Simulation summary

compound	symmetry	case	method	remark	result
ScNi4As2	P42/mnm	r2SCAN structure	r2SCAN+SOC	-	G/A (ballistic) across (001) 0.583 ×10¹⁵ S/m²; G/A (ballistic) across (100) 0.320 ×10¹⁵ S/m²; G/A (ballistic) across (110) 0.333 ×10¹⁵ S/m²; G/A (ballistic) across (101) 0.540 ×10¹⁵ S/m²; G/A (ballistic) across (111) 0.513 ×10¹⁵ S/m²
amorphous SiO2 with 4.1 OH/nm²	-	reaction O-H* + Si(OH)(OtBu)3 → O-Si(OtBu)3* + H2O (Si(OH)(OtBu)3 = tris(tert-butoxy)(hydroxy)silane), 1.45 nm² cell	r2SCAN+rVV10	not checked against measurements; one patch of a glass that a learned potential made; the slab has a lower form	reaction energy from the separated reactants to the adsorbed products -1.22 eV; ΔEr for non-interacting reactants going to non-interacting products -1.06 eV; byproduct desorption energy, E_des 0.15 eV
adsorbate-free Mo(110)	-	C atom (bonded to 3 H and Pt, and to 2 Mo of the surface) of intact adsorbed Pt(MeCp)Me3, coverage 0.89 per nm²	PBEsol ΔSCF on r2SCAN+rVV10 geometries	not checked against measurements; partly dissociated, with a bond stretched by over 18%	C 1s core-level shift with respect to C bound to 3 H and Pt in gaseous Pt(MeCp)Me3 after adding the adsorbate-free surface's work function -0.56 eV
pristine (-111) facet of monoclinic-phase HfO2	-	ordered monolayer of the carboxylic acid C5H10O2 (R-COOH → RCOO* + H*, R = butyl, H* on a surface anion)	rev-vdW-DF2	this kind of calculation missed its lab check	optimal packing density in terms of energy per molecule, comparing 2.29 and 4.58 2.29 molecules/nm²
monoclinic As2Se3	P21/c	Sn on As's site, on the 4e site with 3 Se neighbours at a mean 2.42 Å	DFT-HSE06	not checked against measurements	q_max (stable charge states) 1 e; q_min (lowest stable charge state) -1 e
heavily arsenic-doped Si3Ge (P-4m2) with 12.5% germanium-site substitution (1.5×10²¹ cm⁻³)	-	ordered alloy, periodic array of neutral dopants, at the undoped r2SCAN lattice, no spin-orbit coupling	DFT-r2SCAN	the same calculation in HSE06 missed its lab check; the sampled k-points may miss some valleys	EF − E_VBM 1.054 eV; m*_opt (electrons) 0.461 m_0; unscreened free-carrier plasma energy 2.12 eV
O atom in an interstitial site of the asymmetric 77° (9 -5 -4 -3)/(-3 8 -5 -7) GB in hcp Ru	-	site ranked 2 of 116 from the most stable by a learned potential, 1.09 solute atoms per nm²	DFT-r2SCAN	-	shortest oxygen-ruthenium distance 2.01 angstrom; Bader charge of the O solute -0.98 e; Voronoi atomic volume at the oxygen solute 12.5 Å³
reaction Br2* → 2 Br* on Si-terminated hexagonal MoSi2(10-11)	-	-	rev-vdW-DF2	this method missed its lab check; no saddle, as the path falls straight to the products; a reactant or product has no intact minimum	apparent barrier along the proposed path, referenced to the gas-phase reactant -0.96 eV
Ru_i in amorphous Zr2Al2O7	-	charge 0, mean over cells' lowest sites	DFT-r2SCAN	this method missed its lab check; a learned potential made the glass	separation of the ruthenium atom from its closest neighbor 2.05 angstrom
w-AlN	-	vacancy–H complex (V_N–H_i), charge -1, spin 1/2, about C1 symmetry, nucleus: Al with 1 H at 1.65 Å and 3 N at 1.94 to 1.96 Å, 3.08 Å from the atom with the most spin, mean of 2 alike	r2SCAN on HSE06 geometries	-	quadrupole coupling constant CQ(²⁷Al) 8.23 MHz; Voronoi spin population of the atom 0.118 electrons
monoclinic InGaZnO4 (indium gallium zinc oxide)	P2/m	Al–O complex (Al_Ga–O_i), Ga and Zn ordered in rows, charge -2	DFT-r2SCAN	-	QTAIM charge of a single Zn atom 4.0 Å away from the defect centre 1.35 e; QTAIM charge of a single O atom 5.2 Å away from the defect centre -1.30 e
Si-I	-	Sb–vacancy pair (Sb_Si–V_Si), charge -2, spin 1/2, about D3d symmetry, nucleus: Si with 4 Si at 2.36 Å, 3.84 Å from the atom with the most spin, mean of 6 alike	DD-PBE0 on HSE06 geometries	probably depends on the cell's size; sensitive to the k-mesh	Voronoi spin population of the atom 0.002 electrons
cubic W	Im-3m	Sb solute substituting for W at the 71° mixed dislocation with Burgers vector 1/2⟨111⟩, Burgers vector 1/2⟨111⟩, line along ⟨111⟩, glide plane (110), one defect per 8.2 Å of line	DFT-PBEsol	the same calculation in r2SCAN missed its lab check	defect–dislocation binding energy, positive for attraction 1.47 eV
amorphous Al2O3 with 7.2 OH per nm²	-	reaction O-H* + MoF6 → O-MoF5* + HF at a full inhibitor layer of ethanol (bound by EtOH + OH* → C2H5O* + H2O; 5.4 per nm²), 1.11 nm² cell, gas at 10 Pa	transition-state theory on optB88-vdW//r2SCAN+rVV10	not checked against measurements; from a constrained structure, not a true saddle; one patch of a glass that a learned potential made; the slab has a lower form; with estimated vibrations	common logarithm of the net per-site reaction rate in s⁻¹ at 250 °C, competition from other reactions ignored -1.6; common logarithm of the net per-site reaction rate in s⁻¹ at 400 °C, competition from other reactions ignored -1.5; common logarithm of the net per-site reaction rate in s⁻¹ at 550 °C, competition from other reactions ignored -1.4
gaseous NEt	-	name: ethylnitrene	B2GP-PLYP-D3(BJ)//ωB97X-D3(BJ)	-	adiabatic electron affinity EA_ad 0.20 eV
wurtzite CoO(0001) with 5.7 bridging OH per nm² (a model of cobalt's native oxide)	-	inhibitor layer of butylphosphonic acid (bound by BuPO3H2 → PC4H10O3* + H*), 1.40 nm² cell	r2SCAN+rVV10	this method missed its lab check on layers' densities and losses; some protons have moved	ΔE_rxn per added molecule, 0 → 0.7 nm⁻² -3.22 eV; ΔE_rxn per added molecule, 0.7 → 1.4 nm⁻² -3.70 eV; ΔE_rxn per added molecule, 1.4 → 2.1 nm⁻² -3.60 eV; ΔE_rxn per added molecule, 2.1 → 2.8 nm⁻² -2.16 eV; ΔE_rxn per added molecule, 2.8 → 3.6 nm⁻² -1.18 eV